Simulation summary

r2SCAN predicts that Sc4PbBa2O9 (space group R-3m) (remark: doubtful: the cell and its end members may not have kept one structure) has an energy of mixing from Ba3Sc4O9 and Pb3Sc4O9 in the R-3m structure of 29.12 meV/atom.